Compound & Space group & Theory & Result \\
\hline
AuLaO$_3$ & C2/m & HSE06 & calculated least direct gap 3.55 eV \\
Mo$_2$Tl$_3$LiO$_8$ & P6$_3$mc & HSE06 & energy of formation -1.7 eV per atom \\